Simulation summary

Q: What does RPBE on rescaled r2SCAN geometries give for a suspended 0.83 nm diameter [100]-oriented nanowire of OsAl in Pm$\bar{3}$m (12 atoms per unit cell, composition Al$_{6}$Os$_{6}$) (remark: this method missed its lab check on elements' work functions)?
A: The work function is 4.20 eV.

Q: What does rev-vdW-DF2//r2SCAN+rVV10 give for initially bare Rh(111), after adsorbing 16.1 N per nm² (0.75 nm² cell) (remark: a rebuilt layer, which a real surface needn't reach; r2SCAN+rVV10 missed its lab check on level shifts; r2SCAN+rVV10's magnetism here may be an artefact)?
A: The work function is 5.83 eV and the change in work function from the unmodified surface is 0.39 eV.

Task: estimate the PBEsol on rescaled r2SCAN geometries result for a free-standing (001) slab, 0.89 nm thick, of Cu$_{3}$Al in Pmmn (8-layer slab, symmetric Al/Cu termination with the cut plane 0.77 Å above the nearest Cu layer beneath it, a shorter than b) (remark: this method missed its lab check on elements' work functions).
Answer: work function 4.55 eV

Q: What does rev-vdW-DF2 give for an adsorbed Cp layer on the Al-terminated Ni$_{2}$Al$_{3}$(10$\bar{1}$1) surface (A = 1.93 nm²)?
A: The work function (0.5 per nm²) is 3.84 eV, the mean Bader charge per adsorbate (0.5 per nm²) is -1.92 e, the work function (1.0 per nm²) is 3.82 eV, the mean Bader charge per adsorbate (1.0 per nm²) is -1.93 e, the work function (1.6 per nm²) is 3.86 eV and the mean Bader charge per adsorbate (1.6 per nm²) is -1.89 e.

Task: estimate the RPBE on rescaled r2SCAN geometries result for a free-standing (100) slab, 0.45 nm thick, of HfN in Fm$\bar{3}$m (2-layer slab) (remark: this method missed its lab check on elements' work functions).
Answer: work function 2.64 eV

Task: estimate the RPBE on rescaled r2SCAN geometries result for a free-standing (110) slab, 1.86 nm thick, of CoSi in P2$_{1}$3 (36 layers of atoms, both sides ending in Si and cut 0.58 Å out from the next Co/Si plane) (remark: this method missed its lab check on elements' work functions).
Answer: work function 4.90 eV

Q: What does RPBE//r2SCAN+rVV10 give for the Nb(110) surface carrying 6.5 adsorbed oxygen atoms per nm², with no termination before adsorption (cell area 0.92 nm²) (remark: r2SCAN+rVV10 missed its lab check on level shifts)?
A: The work function is 3.94 eV and the change in work function from the unmodified surface is -0.45 eV.

Task: estimate the r2SCAN+rVV10 result for the W(110) surface carrying 4.7 adsorbed bromine atoms per nm², with no termination before adsorption (cell area 0.85 nm²) (remark: this method missed its lab check on level shifts).
Answer: work function 4.30 eV and change in work function from the unmodified surface -0.63 eV